Simulation summary

When Cs3AgTeSe (R3c, no. 161) is calculated with r2SCAN, the bulk modulus B is 13 GPa, the modulus of rigidity is 4 GPa and the Young's modulus is 10 GPa.

We ran r2SCAN on wurtzite BeO and found that its bulk modulus B is 225 GPa, its modulus of rigidity is 167 GPa and its Young's modulus is 402 GPa. Experimentally, it has a bulk modulus of 214 GPa (room temperature or extrapolated to static limit), a shear modulus of 165 GPa (293 K, polycrystal average from single-crystal data) and a Young's modulus of 352 GPa (ceramic, 99.5% BeO).

When LiCoAlH5 (P4/nmm) is calculated with r2SCAN, the bulk modulus B is 69 GPa, the modulus of rigidity is 37 GPa and the Young's modulus is 94 GPa.

We ran r2SCAN+rVV10 on galena (PbS) (Fm-3m) and found that its bulk modulus B is 61 GPa, its modulus of rigidity is 33 GPa and its Young's modulus is 84 GPa. Experiment gives it a bulk modulus of 62.2 GPa (galena, single crystal, 298 K, from single-crystal elastic constants), a shear modulus of 31.9 GPa (galena, single crystal, 298 K) and a Young's modulus of 70.2 GPa (300 K, from measured sound speeds, ultrasonic pulse-echo).

We ran r2SCAN on Li2HgO2 (I4/mmm, no. 139) and found that its bulk modulus B is 55 GPa, its modulus of rigidity is 15 GPa and its Young's modulus is 42 GPa.

We ran r2SCAN on KBiF4 (P2_1, no. 4) and found that its bulk modulus B is 31 GPa, its modulus of rigidity is 16 GPa and its Young's modulus is 40 GPa.